DFT results

[DFT-r2SCAN] TlCu5Se3 (#11): heat of formation = -0.21 eV atom⁻¹
[DFT-PBE] C15 LaRh2 (#227): heat of formation = -0.68 eV atom⁻¹
[r²SCAN+rVV10] BaSr2Pd3 (#63): heat of formation = -0.57 eV atom⁻¹
[DFT-r2SCAN] LuNiGa5 (#123): heat of formation = -0.46 eV atom⁻¹
[DFT-r2SCAN] La2GdGaO6 (#36): heat of formation = -3.34 eV atom⁻¹
[r²SCAN+rVV10] Li3YI6 (C2/m): heat of formation = -1.46 eV atom⁻¹
[DFT-PBEsol] PrGaO3 (R-3c): heat of formation = -2.69 eV atom⁻¹
[r²SCAN+U] NaVMoO6 (#8): heat of formation = -2.17 eV atom⁻¹